* BiClO2Pb (Cmcm): HSE06 ΔEf -1.2 eV atom⁻¹